AgCNSe in Pnnm
functional: HSE
calculated lowest direct bandgap: 3.012 eV

ScGa2AlN4 in Amm2, +1.5% uniaxial strain along [100]
functional: r²SCAN
calculated lowest direct bandgap: 3.115 eV

BaAuNaSe2 in P2/c
functional: DSH+SOC
calculated lowest direct bandgap: 3.782 eV

calcium sulfate in I4_1/amd
functional: LDA
calculated lowest direct bandgap: 6.173 eV

gallium trichloride in P-1, 1.5 GPa
functional: HSE06+D3
calculated lowest direct bandgap: 5.445 eV

ordered Mg0.625Cd0.125Zn0.25O in P4/mmm
functional: DD-r²SCANH
calculated lowest direct bandgap: 5.385 eV

Sr2SnSe3 in P-3m1
functional: HSE
calculated lowest direct bandgap: 1.935 eV

fluorite titanium dioxide in Fm-3m
functional: PBEsol+U+SOC
calculated lowest direct bandgap: 2.394 eV
observed: TiO2 (anatase, I41/amd): smallest direct gap = 3.5 eV